First-principles data

| crystal | system | functional | remark | thermodynamically stable charge state for all Fermi levels in the Al0.25Ga0.75N gap [e] |
|---|---|---|---|---|
| nitrogen dangling bond with two Al neighbours and one Ga neighbour plus an added H atom, near the interface of Si3N4 grown on the polar faces of Al0.25Ga0.75N | 1.0 Å deep in Al0.25Ga0.75N, interface 2, N-face (000-1) Al0.25Ga0.75N/Si3N4 | HSE06 hybrid DFT | one site in one model; shallow levels aren't counted; a lower structure may be missing | 0.00 |